DFT results

AlIn2Sc2N5 in Imm2, #44, (010) surface, 9.2 Å film by GGA-PBE => mean distance to the nearest neighbour 2.184 Å, distance between the film's outermost nuclei 7.078 Å, shortest distance between two atoms 2.037 Å
AlGaSe3 in Cc, #9, (010) surface, 6.8 Å film by GGA-PBE => mean distance to the nearest neighbour 2.410 Å, distance between the film's outermost nuclei 4.375 Å, shortest distance between two atoms 2.378 Å
ZrSiC2 in R3m, #160, (11-20) surface, 4.9 Å film by r²SCAN => mean distance to the nearest neighbour 1.930 Å, distance between the film's outermost nuclei 3.609 Å, shortest distance between two atoms 1.806 Å
InGa4As3Sb2 in Imm2, (010) surface, 8.5 Å film by GGA-PBE => mean distance to the nearest neighbour 2.553 Å, distance between the film's outermost nuclei 7.277 Å, shortest distance between two atoms 2.460 Å
B2 MoW, (110) surface, 4.4 Å film by r²SCAN => mean distance to the nearest neighbour 2.578 Å, distance between the film's outermost nuclei 2.144 Å, shortest distance between two atoms 2.578 Å
SnNbS4 in P2/m, #10, two-dimensional (2D) nanosheet, 1 layer by PBE+D3(BJ) => mean distance to the nearest neighbour 2.498 Å, height between the outermost atoms 2.917 Å, lattice constant a 3.506 Å, lattice constant b 6.420 Å
Zr2Ti3N5 in C2/m, (100) surface, 9.0 Å film by GGA-PBE => mean distance to the nearest neighbour 2.053 Å, distance between the film's outermost nuclei 7.780 Å, shortest distance between two atoms 1.910 Å
Al5Ni4Co in P4/m, #83, (110) surface, 13.7 Å film by GGA-PBE => mean distance to the nearest neighbour 2.455 Å, distance between the film's outermost nuclei 12.64 Å, shortest distance between two atoms 2.380 Å
Al3NiPt in P3m1, #156, (11-20) surface, 6.2 Å film by GGA-PBE => mean distance to the nearest neighbour 2.472 Å, distance between the film's outermost nuclei 4.247 Å, shortest distance between two atoms 2.405 Å
ZnCdSe2 in P3m1, #156, (11-20) surface, 10.5 Å film by GGA-PBE => mean distance to the nearest neighbour 2.499 Å, distance between the film's outermost nuclei 9.004 Å, shortest distance between two atoms 2.403 Å
Zr2Si in I4/mcm, (101) surface, 4.1 Å film by GGA-PBEsol => mean distance to the nearest neighbour 2.683 Å, distance between the film's outermost nuclei 2.579 Å, shortest distance between two atoms 2.571 Å
Al2In3P4Sb in Cm, #8, (010) surface, 8.2 Å film by GGA-PBEsol => mean distance to the nearest neighbour 2.450 Å, distance between the film's outermost nuclei 7.449 Å, shortest distance between two atoms 2.322 Å
In2GaAs3 in I-4m2, (100) surface, 4.2 Å film by GGA-PBEsol => mean distance to the nearest neighbour 2.507 Å, distance between the film's outermost nuclei 3.069 Å, shortest distance between two atoms 2.402 Å
alpha-aluminum, (110) surface, 4.3 Å film by GGA-PBEsol => mean distance to the nearest neighbour 2.826 Å, distance between the film's outermost nuclei 2.823 Å, shortest distance between two atoms 2.823 Å
GaIn5Se6 in Cm, #8, two-dimensional (2D) nanosheet, 1 layer by r²SCAN+D3(BJ) => mean distance to the nearest neighbour 2.594 Å, height between the outermost atoms 5.423 Å, lattice constant a 3.967 Å, lattice constant b 20.64 Å
rutile VO2 in P42/mnm, (100) surface, 6.9 Å film by GGA-PBEsol (remark: doubtful) => mean distance to the nearest neighbour 1.806 Å, distance between the film's outermost nuclei 6.512 Å, shortest distance between two atoms 1.759 Å
Nb2AsP in Pc, (010) surface, 9.6 Å film by GGA-PBEsol => mean distance to the nearest neighbour 2.495 Å, distance between the film's outermost nuclei 8.694 Å, shortest distance between two atoms 2.384 Å
WTaSi4 in C2/m, #12, (100) surface, 12.0 Å film by GGA-PBE => mean distance to the nearest neighbour 2.593 Å, distance between the film's outermost nuclei 10.47 Å, shortest distance between two atoms 2.548 Å
α-SnS in Pnma, (010) surface, 6.0 Å film by GGA-PBE => mean distance to the nearest neighbour 2.515 Å, distance between the film's outermost nuclei 3.792 Å, shortest distance between two atoms 2.429 Å
Ti4HfN5 in I4/m, #87, (001) surface, 6.5 Å film by GGA-PBE => mean distance to the nearest neighbour 2.071 Å, distance between the film's outermost nuclei 4.489 Å, shortest distance between two atoms 2.005 Å
CdCo2Si in P4/mmm, #123, (110) surface, 3.9 Å film by GGA-PBE => mean distance to the nearest neighbour 2.461 Å, distance between the film's outermost nuclei 2.273 Å, shortest distance between two atoms 2.332 Å
gamma-cuprous bromide, (110) surface, 11.9 Å film by GGA-PBEsol => mean distance to the nearest neighbour 2.380 Å, distance between the film's outermost nuclei 10.31 Å, shortest distance between two atoms 2.355 Å
InN, (110) film, about 11 Å thick, with Al for the outermost In by GGA-PBEsol => mean distance to the nearest neighbour 2.007 Å, height between the outermost atoms 8.225 Å, distance from a replaced site to the nearest atom of the rest of the film 1.868 Å
CuTa in R-3m, #166, (11-20) surface, 5.5 Å film by GGA-PBEsol => mean distance to the nearest neighbour 2.546 Å, distance between the film's outermost nuclei 3.877 Å, shortest distance between two atoms 2.492 Å
Pt2Mo-type Ni2V in Immm, #71, (010) surface, 7.0 Å film by GGA-PBEsol => mean distance to the nearest neighbour 2.448 Å, distance between the film's outermost nuclei 5.265 Å, shortest distance between two atoms 2.424 Å
NiFeLi2O4 in I-4m2, #119, (100) surface, 5.9 Å film by LDA => mean distance to the nearest neighbour 1.881 Å, distance between the film's outermost nuclei 4.207 Å, shortest distance between two atoms 1.808 Å
Zn3BeS3Se in R3m, #160, (11-20) surface, 5.6 Å film by GGA-PBEsol => mean distance to the nearest neighbour 2.202 Å, distance between the film's outermost nuclei 4.418 Å, shortest distance between two atoms 2.015 Å
BaSrBi in Imm2, (010) surface, 8.0 Å film by GGA-PBE => mean distance to the nearest neighbour 3.529 Å, distance between the film's outermost nuclei 6.495 Å, shortest distance between two atoms 3.349 Å
ZnCdS2 in P3m1, #156, (11-20) surface, 7.9 Å film by GGA-PBEsol => mean distance to the nearest neighbour 2.326 Å, distance between the film's outermost nuclei 6.535 Å, shortest distance between two atoms 2.243 Å
nisbite (nickel diantimonide), (010) surface, 9.4 Å film by r²SCAN => mean distance to the nearest neighbour 2.498 Å, distance between the film's outermost nuclei 8.044 Å, shortest distance between two atoms 2.454 Å
Cu2BaAs2 in I4/mmm, #139, (101) surface, 11.8 Å film by GGA-PBEsol => mean distance to the nearest neighbour 2.563 Å, distance between the film's outermost nuclei 10.57 Å, shortest distance between two atoms 2.295 Å
CoMnTi2 in P4/mmm, #123, (110) surface, 4.2 Å film by GGA-PBEsol (remark: doubtful) => mean distance to the nearest neighbour 2.363 Å, distance between the film's outermost nuclei 2.114 Å, shortest distance between two atoms 2.362 Å